Simulation summary

A C atom (in C6H7; bonded to 3 C, and to Ru of the surface) of reacted Pt(MeCp)Me3 (split into C2H6Pt (on Ru), C6H7 (on Ru) and CH3 (on Ru)) on uncovered (0001) face of ruthenium (coverage 0.99 per nm²) was studied in r2SCAN+rVV10 (remark: other products may be lower), where its min. C-C bond distance equals 1.44 angstrom, its C-C bond length (max) equals 1.50 angstrom, its interatomic distance of the C-Ru bond (adsorbate to substrate) equals 2.18 angstrom and its perpendicular height above the outermost heavy atom of the adsorbate-free substrate equals 2.2 angstrom. Gd-doped polar orthorhombic ZrO2 (Pca2₁) with Gd on 6.25% of cation sites and charge-compensating vacancies on 1.56% of O sites ((001) film at +2% biaxial strain, one quasi-random Zr30Gd2O63 cell) was studied in DFT (LDA) (remark: not checked against measurements), where its mean static relative permittivity at constant strain equals 27.5, its κ along the surface normal of the film (static, fixed strain) equals 30.1, its mean electronic dielectric constant equals 5.41, its static dielectric constant along the long a axis at fixed strain equals 22.6, its ε22^S (static) equals 29.9 and its static k value along the polar c axis at fixed strain equals 30.1. Within r2SCAN+rVV10, the reaction H2S(g) → SH* + H* (dissociative adsorption) at the two atoms of one dimer (bare Si and bare Si) on otherwise chlorine-covered silicon (001)-(2×1) surface (2.36 nm² cell) (remark: this method missed its lab check on barriers) is found to have an activation energy from the adsorbed state of 0.23 eV, a transition state energy with respect to the isolated reactants of -0.94 eV and a reverse activation barrier Ea(rev) of 1.86 eV. Within ωB97M-V//r2SCAN+rVV10, the reaction Cl* + H* → HCl(g) (recombinative desorption) at the two atoms of one dimer (Si-Cl and Si-H) on otherwise H-covered Si0.75Ge0.25(001)-2×1 (2.41 nm² cell) (remark: not checked against measurements; one random arrangement of the alloy) is found to have an energy change of reaction, final state = separated products of 3.16 eV, an E_rxn, adsorbed final state, no desorption of 2.93 eV and an E_des (product) of 0.22 eV. Within HSE06-D3//r2SCAN+rVV10, AlEt3 adsorbed on fluorinated α-Al2O3(0001), with 15.3 bridging F per nm² (coverage 0.73 per nm², intact) (remark: not checked against measurements; counts from the monomer, though the vapour can be largely dimers) is found to have an adsorption energy (negative if bound) of -0.69 eV. an extra Li atom in amorphous La2O3 (Fermi level at mid-gap) was studied in r2SCAN+rVV10 on r2SCAN geometries (remark: not checked against measurements; a learned potential made the glass), where its equilibrium charge state equals 1 e. an isolated neutral Mg–In atom pair (lowest electronic state found, spin-unrestricted) was studied in scalar-relativistic ωB97M-V (remark: unlike r2SCAN's), where its twice the total spin projection (2S_z) at 1.8 Å equals 1. Within r2SCAN+rVV10, a Si atom (in C3H7Cl2Si; bonded to C and 2 Cl, and to O of the surface) of reacted Si(nPr)Cl3 (split into C3H7Cl2Si (on Hf and O) and Cl (on Hf)) on hydroxylated m-HfO2(-111) with terminal and bridging OH coverages of 2.3 and 2.3 nm⁻² (coverage 0.76 per nm²) (remark: other products may be lower) is found to have a Si-C bond distance of 1.84 angstrom, a length of the shortest silicon–chlorine bond of 2.08 angstrom, a Si-Cl bond length (max) of 2.12 angstrom, an interatomic distance of the Si-O bond (adsorbate to substrate) of 1.58 angstrom and a perpendicular height above the outermost heavy atom of the adsorbate-free substrate of 1.4 angstrom.